Computed values

GGA-PBEsol gives Pt10Zn3Sn3 (Amm2) (-1.2% biaxial strain in the (100) plane) a maximum first-shell bond length around zinc of 3.103 Å and an εzz (z normal to the (100) plane) of 1.569 %.
GGA-PBEsol gives MgHg3ZnTe5 (Imm2) (+0.75% biaxial strain in the (100) plane) a maximum first-shell bond length around zinc of 2.680 Å and an εzz (z normal to the (100) plane) of -0.660 %.
GGA-PBE predicts that Hg2ZnTe3 (C2, monoclinic) (+2% biaxial strain in the (001) plane) has a maximum first-shell bond length around zinc of 2.789 Å and an εzz (z normal to the (001) plane) of -1.226 %.
LDA gives Hg2Zn3SeTe4 (Imm2, orthorhombic) (+1.5% biaxial strain in the (001) plane) a maximum first-shell bond length around zinc of 2.624 Å and an εzz (z normal to the (001) plane) of -1.983 %.
GGA-PBEsol predicts that MgZnSnO4 (Imma) (+1.6% biaxial strain in the (001) plane) has a maximum first-shell bond length around zinc of 2.117 Å and an εzz (z normal to the (001) plane) of -2.300 %.
GGA-PBE gives Pb6CdZnSe8 (P2/m, monoclinic) (-3% biaxial strain in the (001) plane) a maximum first-shell bond length around zinc of 2.578 Å and an εzz (z normal to the (001) plane) of 2.613 %.
GGA-PBE gives Mg3Cd3Zn2S8 (C2/m, monoclinic) (at 1.5 GPa) a maximum first-shell bond length around zinc of 2.610 Å and a relative volume change of -1.891 %.
r²SCAN gives MgZnSe2 (Cm, monoclinic) (+1.6% biaxial strain in the (100) plane) a maximum first-shell bond length around zinc of 2.497 Å and an εzz (z normal to the (100) plane) of -1.466 %.
GGA-PBE predicts that CdZn3 (Pmm2) (+1.6% uniaxial strain along [010]) has a maximum first-shell bond length around zinc of 3.288 Å and an average Poisson strain of -0.639 %.
GGA-PBE gives ZnSiO3 (C2/m) (+2% uniaxial strain along [010]) a maximum first-shell bond length around zinc of 2.032 Å and an average Poisson strain of -0.386 %.
GGA-PBE predicts that Be3ZnO4 (Amm2, orthorhombic) (+1.5% uniaxial strain along [010]) has a maximum first-shell bond length around zinc of 1.971 Å and an average Poisson strain of -0.315 %.
r²SCAN gives MgZnS2 (Cm) (+1.2% biaxial strain in the (001) plane) a maximum first-shell bond length around zinc of 2.368 Å and an εzz (z normal to the (001) plane) of -0.916 %.
GGA-PBE gives NaZnHCl2 (Pmmm, orthorhombic) (at 15 GPa) a maximum first-shell bond length around zinc of 1.609 Å and a relative volume change of -20.50 %.
GGA-PBE gives MgZn2O3 (Cm, monoclinic) (-2% uniaxial strain along [010]) a maximum first-shell bond length around zinc of 2.017 Å and an average Poisson strain of 0.682 %.
r²SCAN gives Cd2Zn2Se3Te (Cm, monoclinic) (-4.5% biaxial strain in the (001) plane) a maximum first-shell bond length around zinc of 2.599 Å and an εzz (z normal to the (001) plane) of 4.627 %.
GGA-PBEsol gives Mg5ZnO6 (Cmmm, orthorhombic) (at 7.5 GPa) a maximum first-shell bond length around zinc of 2.114 Å and a relative volume change of -4.071 %.